First-principles data

| compound | symmetry | theory | calculated E_gap [eV] |
|---|---|---|---|
| As2K4Se5 | P2_1/c | r2SCAN+rVV10 | 1.55 |
| silver chromium fluoride Ag3CrF7 | Cmmm | HSE06 | 0.00 |
| PdAl2 intermetallic | I4/mmm | r2SCAN | 0.00 |
| C14H10MnN6O4 | Cc | r2SCAN+rVV10 | 1.84 |